| Formula | Symmetry | Case | Method | Remark | Result |
|---|---|---|---|---|---|
| InAuPd2 | P4/mmm | Zn_Au center, 1 in 8 | DFT (PBEsol) | - | density of states within about 0.4 eV of the Fermi energy 0.220 states/eV per atom |
| Bi3Pd12Zr | P4/mmm | - | r2SCAN-L | - | density of states within about 0.4 eV of the Fermi energy 0.523 states/eV per atom |
| NiMgSi | Pnma | - | DFT (PBEsol) | - | density of states within about 0.4 eV of the Fermi energy 0.362 states/eV per atom |
| Rh2Mo | Cmcm | neutral O_i center, 36-atom cell | hybrid DFT (HSE06) | - | density of states within about 0.4 eV of the Fermi energy 0.535 states/eV per atom |
| InMg8 | I4/mmm | neutral V_Mg center (next to 1 In and 11 Mg), 27-atom cell | BLYP | - | density of states within about 0.4 eV of the Fermi energy 0.438 states/eV per atom |
| ScTa2Al4 | I4/mmm | Hf substituting for Sc, 1 in 4 | DFT (r2SCAN) | - | density of states within about 0.4 eV of the Fermi energy 0.393 states/eV per atom |
| FeMo3V4 | P4/mmm | neutral Vac_Mo center (8-fold site), 32-atom cell | DFT (PBEsol) | - | density of states within about 0.4 eV of the Fermi energy 0.924 states/eV per atom; spin polarisation near the Fermi level 11.11 %; M_tot per cell 2.223 μ_B; largest local magnetic moment (spin contribution) 1.123 μ_B |
| AlCaF6 | Fm-3m | neutral Ca_Al center, 32-atom cell | vdW-DF-cx | - | density of states within about 0.4 eV of the Fermi energy 1.237 states/eV per atom |
| ordered Sr0.5Ca0.5N2 | C2 | Eu_Sr center, 1 in 4 | DFT (PBEsol) | - | density of states within about 0.4 eV of the Fermi energy 0.487 states/eV per atom; spin polarisation near the Fermi level 10.30 %; M_tot per cell 6.118 μ_B; largest local magnetic moment (spin contribution) 6.364 μ_B |
| D022 NbAl3 | I4/mmm | Au substituting for Nb, 1 in 9 | DFT (PBEsol) | - | density of states within about 0.4 eV of the Fermi energy 0.222 states/eV per atom |
| Sc3AsTe | P21/m | In_Sc center (12-fold site), 1 in 18 | DFT (PBEsol) | - | density of states within about 0.4 eV of the Fermi energy 0.772 states/eV per atom |
| Au3Ag7Zn | P3 | - | DFT (PBEsol) | doubtful | density of states within about 0.4 eV of the Fermi energy 0.246 states/eV per atom |
| Sn3Zr5S | P63/mcm | - | vdW-DF-C09 | - | density of states within about 0.4 eV of the Fermi energy 0.517 states/eV per atom |
| SnTi2 | P63/mmc | - | HISS | - | density of states within about 0.4 eV of the Fermi energy 0.387 states/eV per atom |
| Ir3Si | I4/mcm | - | r2SCAN-L | - | density of states within about 0.4 eV of the Fermi energy 0.590 states/eV per atom |
| CsCl-type AgLa | Pm-3m | Pd_Ag center, 1 in 16 | DFT (r2SCAN) | - | density of states within about 0.4 eV of the Fermi energy 0.958 states/eV per atom |